| crystal | case | method | remark | result |
|---|---|---|---|---|
| polar orthorhombic (Pca21) Hf0.5Zr0.5O2 with Y on 12.5% of the cation sites, Ti on 6.25% of the cation sites and compensating vacancies on 3.12% of the O sites | stress-free, one quasi-random Hf13Zr13Y4Ti2O62 cell, single domain, axis 1 the long one and 3 along the polarization as counted from fluorite | r2SCAN+rVV10 | not checked against measurements | elastic constant C11 351 GPa; elastic constant C22 394 GPa; elastic constant C33 391 GPa; elastic constant C23 131 GPa; elastic constant C13 111 GPa; elastic constant C12 143 GPa |
| Sn-doped polar orthorhombic (Pca2_1) Hf$_{0.5}$Zr$_{0.5}$O$_2$ with Sn on 6.25% of the cation sites and uncompensated vacancies on 1.56% of the O sites | fully relaxed, one Hf$_{15}$Zr$_{15}$Sn$_2$O$_{63}$ special quasirandom structure (SQS), single-domain, x_1 along the long axis and x_3 along P, with P referenced to fluorite | r²SCAN | not checked against measurements | elastic constant C11 321 GPa; elastic constant C22 374 GPa; elastic constant C33 372 GPa; elastic constant C23 119 GPa; elastic constant C13 86 GPa; elastic constant C12 118 GPa |
| HfO$_2$ (Pca2₁) | (001) film with ε$_{xx}$ = ε$_{yy}$ = +1% in the film plane, monodomain, index 1 for the long axis, index 3 for the polarization direction relative to fluorite | r²SCAN | not checked against measurements | elastic constant C11 328 GPa; elastic constant C22 405 GPa; elastic constant C33 393 GPa; elastic constant C23 123 GPa; elastic constant C13 90 GPa; elastic constant C12 115 GPa |
| polar Pca2₁ ZrO$_2$ containing In on 12.5% of cation sites together with compensating O-site vacancies on 3.12% of O sites | fully relaxed, one Zr$_{28}$In$_4$O$_{62}$ special quasirandom structure (SQS), single-domain, x_1 along the long axis and x_3 along P, with P referenced to fluorite | DFT-LDA | not checked against measurements | elastic constant C11 345 GPa; elastic constant C22 368 GPa; elastic constant C33 356 GPa; elastic constant C23 134 GPa; elastic constant C13 116 GPa; elastic constant C12 152 GPa |
| w-Al$_{0.67}$Sc$_{0.33}$N:Ga with Ga at 50% of cation sites | single-domain, fully relaxed Ga$_{24}$Sc$_{16}$Al$_8$N$_{48}$ supercell, one special quasi-random structure | DFT-LDA | not checked against measurements | elastic constant C11 294 GPa; elastic constant C12 150 GPa; elastic constant C13 133 GPa; elastic constant C33 226 GPa; elastic constant C44 81 GPa |
| w-Ga$_{0.75}$Sc$_{0.25}$N:Lu with Lu at 16.7% of cation sites | single-domain, fully relaxed Ga$_{28}$Sc$_{12}$Lu$_8$N$_{48}$ supercell, one special quasi-random structure | r2SCAN+rVV10 | not checked against measurements | elastic constant C11 259 GPa; elastic constant C12 141 GPa; elastic constant C13 125 GPa; elastic constant C33 186 GPa; elastic constant C44 76 GPa |
| polar orthorhombic (Pca21) ZrO2 with Ce on 6.25% of the cation sites | (111) film at +1% biaxial strain, one quasi-random Zr30Ce2O64 cell, single domain, axis 1 the long one and 3 along the polarization as counted from fluorite | GGA-PBEsol | not checked against measurements | elastic constant C11 323 GPa; elastic constant C22 363 GPa; elastic constant C33 355 GPa; elastic constant C23 122 GPa; elastic constant C13 100 GPa; elastic constant C12 128 GPa |
| w-AlN:In with In at 8.33% of cation sites | (0001) film, +3% biaxial strain, one Al$_{44}$In$_4$N$_{48}$ SQS, single-domain | DFT-LDA | not checked against measurements | elastic constant C11 327 GPa; elastic constant C12 100 GPa; elastic constant C13 108 GPa; elastic constant C33 276 GPa; elastic constant C44 116 GPa |
| polar orthorhombic (Pca21) Hf0.5Zr0.5O2 with Si on 6.25% of the cation sites | (001) film at -2% biaxial strain, one quasi-random Hf15Zr15Si2O64 cell, single domain, axis 1 the long one and 3 along the polarization as counted from fluorite | DFT-LDA | not checked against measurements | elastic constant C11 408 GPa; elastic constant C22 401 GPa; elastic constant C33 424 GPa; elastic constant C23 157 GPa; elastic constant C13 139 GPa; elastic constant C12 181 GPa |
| silicon-doped ZrO$_2$ in the polar Pca2_1 phase, Si on 6.25% of cation sites | (001)-oriented film, ε = -3% (biaxial), one Zr$_{30}$Si$_2$O$_{64}$ special quasirandom structure, monodomain, x1 along the long cell axis, x3 along P referenced to fluorite | r2SCAN+rVV10 | not checked against measurements | elastic constant C11 440 GPa; elastic constant C22 360 GPa; elastic constant C33 353 GPa; elastic constant C23 154 GPa; elastic constant C13 134 GPa; elastic constant C12 202 GPa |
| w-GaN:La with La at 8.33% of cation sites | (0001) film, +1% biaxial strain, one Ga$_{44}$La$_4$N$_{48}$ SQS, single-domain | DFT-LDA | not checked against measurements | elastic constant C11 293 GPa; elastic constant C12 121 GPa; elastic constant C13 103 GPa; elastic constant C33 325 GPa; elastic constant C44 81 GPa |
| wurtzite AlN co-doped with Mg on 8.33% of cation sites and O on 8.33% of anion sites | single-domain, fully relaxed Al$_{44}$Mg$_4$N$_{44}$O$_4$ supercell, one special quasi-random structure | r2SCAN+rVV10 | not checked against measurements | elastic constant C11 381 GPa; elastic constant C12 137 GPa; elastic constant C13 108 GPa; elastic constant C33 348 GPa; elastic constant C44 114 GPa |
| wurtzite AlN with Sr on 25% of the cation sites and Ti on 25% of the cation sites | stress-free, one quasi-random Al24Sr12Ti12N48 cell, single domain | r²SCAN | not checked against measurements | elastic constant C11 221 GPa; elastic constant C12 118 GPa; elastic constant C13 97 GPa; elastic constant C33 197 GPa; elastic constant C44 69 GPa |
| zinc- and hafnium-codoped wurtzite AlN, with 25% and 25% of cation sites occupied, respectively | single-domain, fully relaxed Al$_{24}$Zn$_{12}$Hf$_{12}$N$_{48}$ supercell, one special quasi-random structure | HSE | not checked against measurements | elastic constant C11 282 GPa; elastic constant C12 139 GPa; elastic constant C13 124 GPa; elastic constant C33 194 GPa; elastic constant C44 89 GPa |
| polar Pca2₁ phase of ZrO$_2$ with 6.25 cat.% Al and 6.25 cat.% Ta | (001)-oriented film, ε = 0% (biaxial), one Zr$_{28}$Al$_2$Ta$_2$O$_{64}$ special quasirandom structure, monodomain, x1 along the long cell axis, x3 along P referenced to fluorite | DFT-LDA | not checked against measurements | elastic constant C11 369 GPa; elastic constant C22 386 GPa; elastic constant C33 382 GPa; elastic constant C23 134 GPa; elastic constant C13 118 GPa; elastic constant C12 147 GPa |
| magnesium- and zirconium-codoped wurtzite AlN, with 16.7% and 16.7% of cation sites occupied, respectively | single-domain, fully relaxed Al$_{32}$Mg$_8$Zr$_8$N$_{48}$ supercell, one special quasi-random structure | GGA-PBEsol | not checked against measurements | elastic constant C11 286 GPa; elastic constant C12 136 GPa; elastic constant C13 119 GPa; elastic constant C33 208 GPa; elastic constant C44 90 GPa |
| w-Al$_{0.75}$Sc$_{0.25}$N:La with La at 16.7% of cation sites | (0001) film, 0% biaxial strain, one Al$_{28}$Sc$_{12}$La$_8$N$_{48}$ SQS, single-domain | r2SCAN+rVV10 | not checked against measurements | elastic constant C11 219 GPa; elastic constant C12 130 GPa; elastic constant C13 115 GPa; elastic constant C33 215 GPa; elastic constant C44 65 GPa |
| w-AlN:Er with Er at 25% of cation sites | single-domain, fully relaxed Al$_{36}$Er$_{12}$N$_{48}$ supercell, one special quasi-random structure | DFT-LDA | not checked against measurements | elastic constant C11 292 GPa; elastic constant C12 141 GPa; elastic constant C13 127 GPa; elastic constant C33 253 GPa; elastic constant C44 87 GPa |
| titanium-doped ZrO$_2$ in the polar Pca2_1 phase, Ti on 6.25% of cation sites | (001)-oriented film, ε = 0% (biaxial), one Zr$_{30}$Ti$_2$O$_{64}$ special quasirandom structure, monodomain, x1 along the long cell axis, x3 along P referenced to fluorite | r²SCAN | not checked against measurements | elastic constant C11 281 GPa; elastic constant C22 365 GPa; elastic constant C33 366 GPa; elastic constant C23 110 GPa; elastic constant C13 69 GPa; elastic constant C12 96 GPa |
| wurtzite AlN with 33.3% Sc on the cation sublattice, the Sc atoms filling neighboring basal planes in turn | single-domain configuration, supercell of Al$_{32}$Sc$_{16}$N$_{48}$, σ$_{ij}$ = 0 for all components | GGA-PBEsol | - | elastic constant C11 296 GPa; elastic constant C12 125 GPa; elastic constant C13 125 GPa; elastic constant C33 245 GPa; elastic constant C44 69 GPa |
| w-AlN:Lu with Lu at 8.33% of cation sites | single-domain, fully relaxed Al$_{44}$Lu$_4$N$_{48}$ supercell, one special quasi-random structure | GGA-PBEsol | not checked against measurements | elastic constant C11 342 GPa; elastic constant C12 137 GPa; elastic constant C13 116 GPa; elastic constant C33 303 GPa; elastic constant C44 103 GPa |
| polar Pca2₁ Hf$_{0.5}$Zr$_{0.5}$O$_2$ containing Sc on 12.5% of cation sites together with compensating O-site vacancies on 3.12% of O sites | (111)-oriented film, ε = 0% (biaxial), one Hf$_{14}$Zr$_{14}$Sc$_4$O$_{62}$ special quasirandom structure, monodomain, x1 along the long cell axis, x3 along P referenced to fluorite | r²SCAN | not checked against measurements | elastic constant C11 321 GPa; elastic constant C22 390 GPa; elastic constant C33 401 GPa; elastic constant C23 129 GPa; elastic constant C13 98 GPa; elastic constant C12 129 GPa |
| polar Pca2₁ ZrO$_2$ containing Ca on 3.12% of cation sites together with compensating O-site vacancies on 1.56% of O sites | (111)-oriented film, ε = +3% (biaxial), one Zr$_{31}$CaO$_{63}$ special quasirandom structure, monodomain, x1 along the long cell axis, x3 along P referenced to fluorite | r²SCAN | not checked against measurements; the polar phase is strongly distorted | elastic constant C11 188 GPa; elastic constant C22 340 GPa; elastic constant C33 353 GPa; elastic constant C23 101 GPa; elastic constant C13 41 GPa; elastic constant C12 58 GPa |
| w-BeO:Zn with Zn at 16.7% of cation sites | single-domain, fully relaxed Be$_{40}$Zn$_8$O$_{48}$ supercell, one special quasi-random structure | HSE | not checked against measurements | elastic constant C11 383 GPa; elastic constant C12 131 GPa; elastic constant C13 107 GPa; elastic constant C33 409 GPa; elastic constant C44 115 GPa |
| polar orthorhombic (Pca21) ZrO2 with Ce on 12.5% of the cation sites | (001) film at -2% biaxial strain, one quasi-random Zr28Ce4O64 cell, single domain, axis 1 the long one and 3 along the polarization as counted from fluorite | r²SCAN | not checked against measurements | elastic constant C11 399 GPa; elastic constant C22 386 GPa; elastic constant C33 406 GPa; elastic constant C23 152 GPa; elastic constant C13 137 GPa; elastic constant C12 181 GPa |
| w-ZnO:Mg with Mg at 66.7% of cation sites | single-domain, fully relaxed Mg$_{32}$Zn$_{16}$O$_{48}$ supercell, one special quasi-random structure | DFT-LDA | not checked against measurements | elastic constant C11 208 GPa; elastic constant C12 119 GPa; elastic constant C13 108 GPa; elastic constant C33 166 GPa; elastic constant C44 50 GPa |
| polar orthorhombic (space group No. 29, Pca2_1) Hf$_{0.5}$Zr$_{0.5}$O$_2$ containing W on 6.25% of cation sites and compensating cation-site vacancies on 3.12% of cation sites | fully relaxed, one Zr$_{15}$Hf$_{14}$W$_2$O$_{64}$ special quasirandom structure (SQS), single-domain, x_1 along the long axis and x_3 along P, with P referenced to fluorite | r²SCAN | not checked against measurements | elastic constant C11 268 GPa; elastic constant C22 345 GPa; elastic constant C33 339 GPa; elastic constant C23 106 GPa; elastic constant C13 68 GPa; elastic constant C12 97 GPa |
| polar Pca2₁ ZrO$_2$ containing Er on 6.25% of cation sites together with compensating O-site vacancies on 1.56% of O sites | (001)-oriented film, ε = -2% (biaxial), one Zr$_{30}$Er$_2$O$_{63}$ special quasirandom structure, monodomain, x1 along the long cell axis, x3 along P referenced to fluorite | GGA-PBEsol | not checked against measurements | elastic constant C11 405 GPa; elastic constant C22 370 GPa; elastic constant C33 391 GPa; elastic constant C23 143 GPa; elastic constant C13 137 GPa; elastic constant C12 192 GPa |
| polar Pca2₁ ZrO$_2$ containing Sr on 3.12% of cation sites together with compensating O-site vacancies on 1.56% of O sites | (001)-oriented film, ε = +1% (biaxial), one Zr$_{31}$SrO$_{63}$ special quasirandom structure, monodomain, x1 along the long cell axis, x3 along P referenced to fluorite | GGA-PBEsol | not checked against measurements | elastic constant C11 303 GPa; elastic constant C22 344 GPa; elastic constant C33 334 GPa; elastic constant C23 111 GPa; elastic constant C13 94 GPa; elastic constant C12 111 GPa |
| w-Al$_{0.75}$Sc$_{0.25}$N:Lu with Lu at 2.08% of cation sites | single-domain, fully relaxed Al$_{35}$Sc$_{12}$LuN$_{48}$ supercell, one special quasi-random structure | DFT-LDA | not checked against measurements | elastic constant C11 321 GPa; elastic constant C12 154 GPa; elastic constant C13 137 GPa; elastic constant C33 227 GPa; elastic constant C44 101 GPa |
| wurtzite AlN with Li on 12.5% of the cation sites and P on 12.5% of the cation sites | stress-free, one quasi-random Al36Li6P6N48 cell, single domain | DFT-LDA | not checked against measurements | elastic constant C11 317 GPa; elastic constant C12 116 GPa; elastic constant C13 107 GPa; elastic constant C33 248 GPa; elastic constant C44 95 GPa |
| polar orthorhombic (Pca21) Hf0.5Zr0.5O2 with Sc on 6.25% of the cation sites, compensating vacancies on 1.56% of the O sites and uncompensated vacancies on 1.56% of the O sites | stress-free, one quasi-random Hf15Zr15Sc2O62 cell, single domain, axis 1 the long one and 3 along the polarization as counted from fluorite | GGA-PBEsol | not checked against measurements | elastic constant C11 357 GPa; elastic constant C22 369 GPa; elastic constant C33 363 GPa; elastic constant C23 126 GPa; elastic constant C13 114 GPa; elastic constant C12 144 GPa |